DFT results

Formula	Case	Method	Remark	Result
hexagonal 2H-MoSe2 (P63/mmc) with Mo sites 4.17% occupied by Re (6.7×10²⁰ dopants/cm³)	layered bulk crystal, periodic neutral dopants, pristine r2SCAN+rVV10 cell, no SOC	TASK on r²SCAN+rVV10 geometries	the same calculation in HSE06 missed its lab check	optical effective mass of the undoped host in the rigid-band approximation at the same electron concentration 0.755 m₀; unscreened plasma frequency ħω_p (rigid-band model of the undoped host, same electron density) 1.11 eV
3C-SiC (F-43m) with Be on 6.25% of the Si sites (3.0×10²¹ cm⁻³)	periodic array of neutral dopants, at the undoped r2SCAN lattice, site symmetry -43m, no spin-orbit coupling	DFT (r2SCAN)	the same calculation in HSE06 missed its lab check; another form is close in energy, and other methods may prefer it	optical effective mass m*_opt (undoped host, rigid bands, same hole concentration) 0.764 m₀; rigid-band unscreened plasma energy of the pristine host at equal hole density 3.30 eV
SiGe (F-43m) with Tl on 1.56% of the Si sites (3.7×10²⁰ cm⁻³)	ordered alloy, periodic array of neutral dopants, at the undoped r2SCAN lattice, no spin-orbit coupling	TASK on r²SCAN geometries	the same calculation in HSE06 missed its lab check	optical effective mass m*_opt (undoped host, rigid bands, same hole concentration) 0.273 m₀; rigid-band unscreened plasma energy of the pristine host at equal hole density 1.36 eV
niobium-doped c-SrTiO3 (Pm-3m) (Nb on 6.25% of Ti sites, 1.0×10²¹ Nb atoms per cm³)	regularly spaced neutral dopants, constrained to the pristine r2SCAN cell, no SO coupling	TASK on r²SCAN geometries	the same calculation in HSE06 missed its lab check; forms that distort the whole host were lower	optical effective mass of the undoped host in the rigid-band approximation at the same electron concentration 0.761 m₀; unscreened plasma frequency ħω_p (rigid-band model of the undoped host, same electron density) 1.38 eV
AlSb (F-43m) with Cd on 6.25% of the Al sites (1.1×10²¹ cm⁻³)	periodic array of neutral dopants, at the undoped r2SCAN+rVV10 lattice, no spin-orbit coupling	DFT (r2SCAN)	the same calculation in HSE06 missed its lab check	optical effective mass m*_opt (undoped host, rigid bands, same hole concentration) 0.443 m₀; rigid-band unscreened plasma energy of the pristine host at equal hole density 1.83 eV
2H-MoTe2 (P63/mmc) with Nb on 2% of the Mo sites (2.6×10²⁰ cm⁻³)	bulk layered crystal, periodic array of neutral dopants, at the undoped r2SCAN+rVV10 lattice, no spin-orbit coupling	LAK on r²SCAN+rVV10 geometries	the same calculation in HSE06 missed its lab check; the sampled k-points may miss some valleys	optical mass of the pristine host at the same hole density with compensating jellium 1.14 m₀; unscreened plasmon energy of the undoped host at matched hole density in a homogeneous neutralizing background 0.561 eV
2H-MoS2 (P63/mmc) with Nb on 3.12% of the Mo sites (5.8×10²⁰ cm⁻³)	bulk layered crystal, periodic array of neutral dopants, at the undoped r2SCAN+rVV10 lattice, no spin-orbit coupling	LAK on r²SCAN+rVV10 geometries	the same calculation in HSE06 missed its lab check	optical effective mass m*_opt (undoped host, rigid bands, same hole concentration) 0.836 m₀; rigid-band unscreened plasma energy of the pristine host at equal hole density 0.975 eV
AlAs (F-43m) with a substitutional magnesium concentration of 1.4×10²¹ cm⁻³ (6.25% of the aluminum sublattice)	regularly spaced neutral dopants, constrained to the pristine r2SCAN cell, no SO coupling	LAK on r²SCAN geometries	the same calculation in HSE06 missed its lab check	optical effective mass m*_opt (undoped host, rigid bands, same hole concentration) 0.593 m₀; rigid-band unscreened plasma energy of the pristine host at equal hole density 1.78 eV
AlSb (F-43m) with Be on 1.56% of the Al sites (2.7×10²⁰ cm⁻³)	periodic array of neutral dopants, at the undoped r2SCAN+rVV10 lattice, no spin-orbit coupling	TASK on r²SCAN geometries	the same calculation in HSE06 missed its lab check	optical effective mass m*_opt (undoped host, rigid bands, same hole concentration) 0.394 m₀; rigid-band unscreened plasma energy of the pristine host at equal hole density 0.967 eV
Si3Ge:Be (P-4m2, [Be] = 7.5×10²⁰ cm⁻³, 2.08% of Si sites)	ordered alloy, neutral dopant supercell, mm2 site bonded to 2 Si and 2 Ge, cell not relaxed after doping (undoped r2SCAN lattice), no spin-orbit	DFT (r2SCAN)	the same calculation in HSE06 missed its lab check; another form is close in energy, and other methods may prefer it	optical effective mass m*_opt (undoped host, rigid bands, same hole concentration) 0.373 m₀; rigid-band unscreened plasma energy of the pristine host at equal hole density 2.36 eV
cadmium-doped InAlP2 (P-4m2) with [Cd_In] = 1.4×10²¹ cm⁻³ (12.5% of that sublattice)	neutral dopants arranged periodically in an ordered alloy, fixed undoped r2SCAN cell, without spin-orbit interaction	HSE06 on r²SCAN geometries	this method missed its lab check	optical effective mass m*_opt (undoped host, rigid bands, same hole concentration) 0.667 m₀; rigid-band unscreened plasma energy of the pristine host at equal hole density 1.68 eV
2H-MoSe2 (P63/mmc) with Br on 1% of the Se sites (3.2×10²⁰ cm⁻³)	bulk layered crystal, periodic array of neutral dopants, at the undoped r2SCAN+rVV10 lattice, no spin-orbit coupling	r²SCAN on r²SCAN+rVV10 geometries	the same calculation in HSE06 missed its lab check	optical effective mass of the undoped host in the rigid-band approximation at the same electron concentration 0.638 m₀; unscreened plasma frequency ħω_p (rigid-band model of the undoped host, same electron density) 0.835 eV
hexagonal 2H-MoTe2 (P63/mmc) with Te sites 1% occupied by Sb (2.6×10²⁰ dopants/cm³)	layered bulk crystal, periodic neutral dopants, pristine r2SCAN+rVV10 cell, no SOC	LAK on r²SCAN+rVV10 geometries	the same calculation in HSE06 missed its lab check; the sampled k-points may miss some valleys	optical mass of the pristine host at the same hole density with compensating jellium 1.14 m₀; unscreened plasmon energy of the undoped host at matched hole density in a homogeneous neutralizing background 0.561 eV
cadmium-doped GaAlAs2 (P-4m2) with [Cd_Al] = 1.4×10²¹ cm⁻³ (12.5% of that sublattice)	neutral dopants arranged periodically in an ordered alloy, fixed undoped r2SCAN cell, without spin-orbit interaction	TASK on r²SCAN geometries	the same calculation in HSE06 missed its lab check	optical effective mass m*_opt (undoped host, rigid bands, same hole concentration) 0.503 m₀; rigid-band unscreened plasma energy of the pristine host at equal hole density 1.94 eV
BP (F-43m) with Se on 1.56% of the P sites (6.7×10²⁰ cm⁻³)	periodic array of neutral dopants, at the undoped r2SCAN lattice, no spin-orbit coupling	LAK on r²SCAN geometries	the same calculation in HSE06 missed its lab check	optical effective mass of the undoped host in the rigid-band approximation at the same electron concentration 0.378 m₀; unscreened plasma frequency ħω_p (rigid-band model of the undoped host, same electron density) 1.56 eV
GaP (F-43m) with Se on 3.12% of the P sites (7.7×10²⁰ cm⁻³)	periodic array of neutral dopants, at the undoped r2SCAN lattice, no spin-orbit coupling	LAK on r²SCAN geometries	the same calculation in HSE06 missed its lab check	optical effective mass of the undoped host in the rigid-band approximation at the same electron concentration 0.443 m₀; unscreened plasma frequency ħω_p (rigid-band model of the undoped host, same electron density) 1.55 eV
InAlP2:Zn (P-4m2, [Zn] = 6.8×10²⁰ cm⁻³, 6.25% of In sites)	neutral dopants arranged periodically in an ordered alloy, fixed undoped r2SCAN cell, without spin-orbit interaction	LAK on r²SCAN geometries	the same calculation in HSE06 missed its lab check	optical effective mass m*_opt (undoped host, rigid bands, same hole concentration) 0.700 m₀; rigid-band unscreened plasma energy of the pristine host at equal hole density 1.16 eV
HfS2 (P-3m1) with 5.56% of the S sites occupied by N (1.7×10²¹ cm⁻³)	layered bulk crystal, periodic neutral dopants, pristine r2SCAN+rVV10 cell, no SOC	r²SCAN on r²SCAN+rVV10 geometries	the same calculation in HSE06 missed its lab check	optical effective mass m*_opt (undoped host, rigid bands, same hole concentration) 0.879 m₀; rigid-band unscreened plasma energy of the pristine host at equal hole density 1.61 eV